According to ωB97M-V/C-PCM//B3LYP-D4, the aqueous cleavage of the In-O bond of [In(OH)3-OSi(OH)3]⁻ (a cluster model of a silicate of In) by HF2⁻ (3 further explicit waters, etchant at 1 mol/L, a path on which the metal first binds the new group) (remark: this method missed its lab check; continuum solvation is poor at so high a charge; includes the metal's uptake of water; the metal may hold too few waters; forms with a further bridge, which can be much lower, were left out) has an IM3 free energy (ΔG) measured from the separate reactants at 25 °C with a new group other than water attached to the metal before bond cleavage of -23.4 kJ mol⁻¹, a ΔG‡ of TS4 (In–O bond scission) measured from the separated reactants at 25 °C of -18.0 kJ mol⁻¹ and a ΔG_PC relative to isolated reactants (T = 25 °C) of -24.2 kJ mol⁻¹.
According to LC-ωPBE-D3(BJ)/SMD//B3LYP-D4, the aqueous cleavage of the Si-O bond of Si(OH)F2-OSi(OH)3 (a cluster model of SiO2) by water (3 further explicit waters, in pure water, associative path) (remark: this method missed its lab check) has a Gibbs free energy of the third intermediate (adduct) relative to the separated reactants at 25 °C of 33.7 kJ mol⁻¹, a ΔG‡ of TS4 (Si–O bond scission) measured from the separated reactants at 25 °C of 40.3 kJ mol⁻¹ and a ΔG_PC relative to isolated reactants (T = 25 °C) of 13.8 kJ mol⁻¹.